Task: estimate the HSE06 hybrid DFT result for CoTmCsS3 in Cmcm, no. 63 (remark: 4f levels left out).
Answer: calculated band gap 2.49 eV